crystal; case; theory; remark; result
one H2O molecule on free-standing monolayer h-BN with a ten-atom hole (two fused rings) whose 8 rim atoms each carry one H; the relaxed defect's two sides differ, and one is called the upper, in its physisorption well on the upper side; r2SCAN+rVV10; the molecule can also react with the sheet; "longest O-H bond length in the molecule 0.968 Å; maximum displacement of the membrane atoms 0.69 Å; total magnetization 0.00 μB"
system of one H₂O molecule and an unsupported graphene layer with a benzene-like C6 unit cut out and each of the 6 rim atoms functionalized with one H; at the transition state for permeation; r2SCAN+rVV10; -; "longest O-H bond length in the molecule 0.966 Å; average in-plane displacement of the opening's nearest atoms away from the guest 0.06 Å; maximum displacement of the membrane atoms 0.90 Å; deformation energy E_def of the sheet 0.41 eV; total magnetization 0.00 μB"